First-principles data

compound; space group; system; functional; remark; result
HfSiO4 (amorphous); -; reaction Si-O + NH3 → Si-NH2 + H-O of one molecule with one Si-O bond, for cleavage of one 1.59 Å bond chosen for its low final-state energy, with attack on Si bound to 4 O and the leaving O bridging 1 Si and 1 Hf at 103°; r²SCAN+rVV10; "a learned potential made the glass; other bonds change too"; change in zero-point energy on reaction (from the free molecule and the empty glass) 0.12 eV
initially bare Si(111), with adatoms and rest atoms (2×2), then modified (added H: 1.3 per nm²); -; recoil ejection of SiH from the surface, single trajectory, recoil energy 9.114 eV, whole SiH group kicked along the outward surface normal, 3 Si–Si bonds to the surface, group's Si atom 1.49 Å below the topmost atom, 1.54 nm² cell, 0 K; r²SCAN molecular dynamics; -; potential energy change at 96.69 fs 8.15 eV
Al substituting for In near the a-Al2O3/a-In3GaZn2O8 interface; -; 0.7 Å into the amorphous In3GaZn2O8 from interface 1, at a site bonded to 5 O, Fermi level at the VBM of amorphous In3GaZn2O8, against fcc Al and tetragonal In; HSE06; "one site in one model; a hybrid's energy for a metal is a doubtful reference; not checked against measurements"; defect formation energy E_f for q = 0 -3.71 eV
α-cristobalite SiO2(101) with 4.9 single silanols per nm²; -; "loss peak (mostly the O-H stretch of weakly hydrogen-bonded OH bonded to Si; the higher in wavenumber of 2 such) in the infrared difference spectrum (after less before, reacting groups only, field normal to the surface, 20 cm-1 line width) of the step O-H* + RuCpEt(CO)2 → O-Ru(C5H5)(CO)2* + C2H6, 1.6 nm² cell"; r²SCAN+rVV10; "not checked against measurements; the product may have lower forms"; IR band strength lost per cell, taken as that of one line with the same peak amplitude 9.7 km/mol
aqueous cleavage of the Si-O bond of SiF3-OAl(OH)3⁻ (a cluster model of a silicate of Al) by F⁻; -; 3 additional explicit water molecules, 1 M etchant, associative mechanism; PBE0-D3(BJ)/SMD//B3LYP-D4; "this method missed its lab check; continuum solvation is poor at so high a charge; includes the metal's uptake of water; the metal may hold too few waters; forms with a further bridge, which can be much lower, were left out"; "fourth transition-state free energy with respect to infinitely separated reactants (silicon–oxygen bond cleavage, 25 °C) 49.1 kJ/mol; G_rel of the product complex (25 °C, reference: infinitely separated reactants) 17.5 kJ/mol"
N_O near the interface of the SiO2-capped polar faces of Al0.25Ga0.75N; -; a-SiO2, 2.2 Å from interface 1 on metal-polar Al0.25Ga0.75N(0001), site with 2 Si neighbours; TASK; "one site in one model; shallow levels aren't counted; includes a wider rearrangement of the stack"; "stable charge state at the VBM of Al0.25Ga0.75N 2 e; stable charge state at the CBM of Al0.25Ga0.75N -1 e"
the reaction SiH3Cl* → SiH2Cl* + H* on Si-terminated IrSi(011) (axes b < a < c) precovered with 4.4 PF3 per nm²; -; 1.57 nm² cell; harmonic transition-state theory on RPBE//rev-vdW-DF2; -; log10 of the reverse rate coefficient in s⁻¹ per surface site at 300 °C, for unit coverages of the reacting species 8.7
the aqueous cleavage of the Si-Si bond of SiH2(NH2)-SiH3 (a cluster model of silicon-rich nitride) by HF2⁻; -; 3 further explicit waters, etchant at 1 mol/L, associative path; ωB97M-V/C-PCM//B3LYP-D4; "this method missed its lab check; the change with temperature is unreliable"; decadic logarithm of the Eyring–Polanyi rate per bond in s⁻¹ at 80 °C with etchant at 1 mol dm⁻³ 3.3
reaction SiH4* + Cl* → SiH3* + HCl* on Si-terminated CoSi2(111) precovered with 9.9 Cl per nm²; -; A = 1.12 nm²; RPBE//rev-vdW-DF2; "the surface itself rearranges; the layer rearranges into a lower form than its reference; an adsorbed state may be short-lived; the layer has a lower arrangement that the search missed; the barrier may be too high, as the path starts above the reactants' lowest state; the layer rearranges into a higher form than its reference, and a lower one may exist; may include a further rebuilding of the surface"; transition-state energy relative to the separately adsorbed products 2.43 eV
short-circuited TiN(111)/wz-AlN(0001)/TiN(111) heterostructure with each electrode terminated by its Ti plane; -; 8 cation planes thick, rock-salt TiN strained to fit the film, abrupt single-domain model, with 1 N added for each outermost cation at its top interface, at the bottom electrode; r²SCAN+rVV10; "this method missed its lab check; an electrode reconstructed; includes any change in the interface's bonding"; "change in the interfacial barrier E_C − E_F on ferroelectric switching (P away from minus toward the electrode) -0.45 eV; effective screening length -0.015 Å"
amorphous 2:3:1 indium-gallium-zinc oxide; -; "O atom (bonded to 1 In, 1 Ga and 1 Zn; 3.60 Å from the defect) at an O vacancy holding one H (charge +1; as H on metal; the missing O was bonded to 1 In and 2 Ga; nearest metals Ga at 1.6 Å, In at 2.5 Å, Ga at 2.8 Å, Ga at 2.8 Å and In at 3.2 Å)"; LAK on r²SCAN geometries; "such values missed their lab check; a learned potential made the glass; includes a lasting rearrangement of the glass; the sign means little, as η is near 1"; nuclear quadrupole coupling constant C_Q of ¹⁷O 4.37 MHz
second transition state in the aqueous cleavage of the Si-Si bond of SiF3-SiH3 (a cluster model of silicon) by acid hydrolysis with H3O⁺; -; "3 further explicit waters, etchant at 1 mol/L, associative path; at this point: Si-Si breaks and H transfer"; B3LYP-D4/C-PCM; -; "silicon–silicon separation along the bond to the leaving group 3.131 Å; magnitude of the unstable-mode frequency 207 cm^-1"
bixbyite In2O3; Ia-3; N on the O site (N(O)), total magnetic moment 2 μB for q = +3 and 1 μB for q = +2; DD-r²SCAN; "the host also self-traps holes; such values missed their lab check"; "vertical emission energy for radiative hole capture at charge state +2 0.42 eV; vertical excitation energy from the VBM to the defect level, initial charge state +3 3.24 eV"
Co; Fm-3m; solute Al on the (111) surface, unreconstructed, with the B step (close-packed, with a triangular microfacet), on the vicinal (332) surface with terraces 11.3 Å wide, one Al per 7.3 Å of step; RPBE on rescaled PBEsol geometries; "the same calculation in r2SCAN+rVV10 missed its lab check; the binding is too near zero to tell its sign"; "step binding energy (most stable step site vs. most stable terrace site, positive if the step is favored) 0.05 eV; step energy change Δβ per unit length (Al moved from terrace to step) -7 meV/Å; log₁₀(θ_step/θ_terrace) for the most favorable step and terrace sites in the dilute Boltzmann limit at 25 °C 0.9; log₁₀(θ_step/θ_terrace) for the most favorable step and terrace sites in the dilute Boltzmann limit at 200 °C 0.5; log₁₀(θ_step/θ_terrace) for the most favorable step and terrace sites in the dilute Boltzmann limit at 400 °C 0.4"
NH2/NH-terminated β-Si3N4(0001) (6.0 NH2/nm², 6.0 NH/nm²); -; "etch step (*N)TiF3 + HCl(g) → *NH + TiClF3(g) (HCl breaking the last Ti-N back bond; once the site has reacted with 2 HF; Ti in place of the reacting Si atom; the site also has a dative bond to *NH; the site also has a dative bond to *NH2), in-plane cell area of 1.50 nm²"; transition-state theory on r²SCAN+rVV10; "this method missed its lab check on barriers; a higher saddle may lie on the way; a lower path may exist; the reference surface relaxed to a lower form"; "log10 reaction rate (s⁻¹ per free site, from gas, 1 Torr, 250 °C) -26.0; log10 reaction rate (s⁻¹ per free site, from gas, 1 Torr, 600 °C) -14.4"
H adatom on acetylacetonate-covered Mo(321) (1.8 ligands nm⁻²); -; 1.67 nm² cell, acac: acetylacetonate; rev-vdW-DF2; "this method missed its lab check on clean surfaces; the layer has a lower arrangement that the search missed"; formation energy with H2(g) as the reference state -0.94 eV
monoclinic HfO2; P21/c; Sr on Hf's site next to interstitial Li, net spin 1 μB at charge 0 and 0 μB at charge -1, in a metastable form at charge -1; HISS; "one charge is never the lowest (negative U); the host also self-traps holes; such values missed their lab check"; vertical excitation energy from the VBM to the defect level, initial charge state 0 3.21 eV
RhAl; Pm-3m; interstitial Br, most stable site, Br next to 2 Al and 4 Rh; r²SCAN; rough, from a coarse k-mesh; trace of the relaxation volume tensor 33.9 Å3
diamond (C); -; O–O complex (O(C)–O(C)), charge -1, spin 1/2, about Cs symmetry, nucleus: C with 3 C at 1.48 to 1.49 Å, with the most spin; HSE06; -; "principal ¹³C hyperfine coupling constant of smallest magnitude 114 MHz; ¹³C hyperfine principal value A_2 (intermediate in magnitude) 114 MHz; largest-magnitude principal component of the carbon-13 HFC tensor 337 MHz; core spin-polarisation contribution to the ¹³C Fermi contact term -88.4 MHz"
non-crystalline In-Ga oxide of metal composition In:Ga = 1:5; -; Ga atom (bonded to 5 O at 1.92 to 1.96 Å), undefected host, quenched structure no. 7; LAK on r²SCAN geometries; "such values missed their lab check; a learned potential made the glass"; ⁷¹Ga NMR quadrupolar coupling parameter C_Q 18.8 MHz
H-terminated Ge(100)-(2×1) with one H per dimer atom; -; reaction Ge-H* + ZrCp(NMe2)3 → Ge-Zr(C5H5)(NMe2)2* + HNMe2 (ligand exchange on a hydrogen-ended surface), surface supercell of 1.28 nm²; RPBE//r²SCAN+rVV10; not checked against measurements; "reactant adsorption energy (negative if bound) 0.63 eV; reaction energy ΔE, separated reactants → separated products 0.28 eV; energy change from separated reactants to products still adsorbed on the surface 0.78 eV; energy required to desorb the gaseous product -0.50 eV"
bare Ru(10-10) surface; -; ordered monolayer of the thiol C4H10S (R-SH → RS* + ½ H2, R = butyl), 3.49 molecules/nm², 2 per cell; r²SCAN+rVV10 on rev-vdW-DF2 geometries; not checked against measurements; "reaction energy per molecule relative to the uncoated surface and gas-phase molecules (negative = favorable) -2.79 eV; Φ_bare 4.83 eV"
beta-SiC; -; Al–Al complex (Al(Si)–Al(Si)), 3C polytype, charge -1, spin 1/2, about C2v symmetry, nucleus: Si with 4 C at 1.83 to 1.89 Å, 1.83 Å from the atom with the most spin, mean of 2 alike; HSE06; the isotropic part lacks core polarization; "²⁹Si Fermi contact term 22.7 MHz; anisotropic ²⁹Si hyperfine constant b (A∥ = a + 2b) -0.25 MHz"
V_O + 2H defect close to the interface of SiO2 on the polar faces of GaN; -; 2.5 Å deep in a-SiO2 on Ga-face GaN (0001), interface 1; HISS; "one site in one model; shallow levels aren't counted; the passivant doesn't stay bonded at the defect; the defect moves or rebonds away from this site"; "stable charge state at the VBM of GaN 4 e; stable charge state at the CBM of GaN 0.00 e"